Computed values

According to time-dependent r2SCAN, AuCaAs (P63/mmc) has an energy of the dominant peak in the electron energy-loss spectrum from time-dependent DFT of 15.7 eV.
According to HSE, AlZnSbTe (R3m) has a magnetic moment of 0.0 Bohr magnetons per atom.
Experimentally, CdGeP2 (I-42d) has a thermal conductivity of 11 W/(m K) (298 K). According to Boltzmann equation in r2SCAN, chalcopyrite CdGeP2 (I-42d) has a fractional contribution of intermode tunnelling to κph at T = 300 K from the phonon Boltzmann equation in r2SCAN of 0.97 %, a lattice thermal conductivity anisotropy ratio κ_max/κ_min at 300 K (BTE, r2SCAN) of 1.00, a lattice thermal conductivity along the least conductive direction at 300 K (BTE, r2SCAN) of 13.97 W/mK, an average phonon broadening relative to mode frequency at 300 K from the BTE with the r2SCAN functional of 0.68 % and a mean κ_lat at T = 300 K obtained by solving the phonon Boltzmann equation with r2SCAN force constants of 13.97 W/mK.
According to anisotropic Eliashberg theory in r2SCAN, In2Se (P-3m1) has an anisotropic Eliashberg Tc (r2SCAN, with any spin-orbit correction) of 2.4 K.
According to Meep, on r2SCAN, BaNb7O9 (P4/mmm) (gap: HSE06) has a mask's best-focus shift between two pitches of 6.0 nm and a contrast for dense lines and spaces on the mask of 97.7 %.
Measurements on GaAsO4 (P3121) find a density of 4.2 g/cm³ (hexagonal). At the r²SCAN level, quartz-type GaAsO4 shows a mass density of 4.19 g cm⁻³, a formation energy ΔEcp relative to the most competing phases of -56 meV atom⁻¹ and a cohesive energy of 4.45 eV per atom.
According to r2SCAN+U, Mg3FeO4 (Pm-3m) (remark: the magnetic order is undecided) has a largest local moment of 3.40 Bohr magnetons and a magnetic polarization J of 0.00 T.
At the r2SCAN+rVV10 level, In7Te (Fm-3m) shows a heat of formation of 0.0 eV per atom.
According to r2SCAN+rVV10, a (101)-oriented SnPt2Li2 surface (P-1) has a WF of 3.8 eV.
At the GGA-PBEsol level, Ni3Hf3Sb4 (I-43d) shows a cell volume per atom of 18 Å3/atom.
At the G₀W₀@r2SCAN level, Ti3B4 (Immm) shows an excited-electron lifetime at 2 eV from one-shot GW of 8.4 fs, a G0W0 electron inelastic mean free path at 2 eV of 3.6 nm, a G0W0 electron inelastic mean free path at 5 eV of 0.48 nm, a hot-hole lifetime at 2 eV (G0W0) of 7.5 fs and a hot-hole inelastic mean free path λh at 2 eV from one-shot GW of 2.2 nm.
According to Boltzmann equation in r2SCAN+rVV10, In3BiTe2 (I4/mmm) (remark: without scattering by electrons; metallic, and in good metals electrons carry most of the heat; the lattice part leaves out scattering by electrons, so may be too high) has a κe at 300 K (Wiedemann–Franz, r2SCAN) of 30.00 W/mK, a lattice thermal conductivity anisotropy ratio κ_max/κ_min at 300 K (BTE, r2SCAN) of 2.55, a lattice thermal conductivity along the least conductive direction at 300 K (BTE, r2SCAN) of 1.10 W/mK and a mean κ_lat at T = 300 K obtained by solving the phonon Boltzmann equation with r2SCAN force constants of 2.24 W/mK.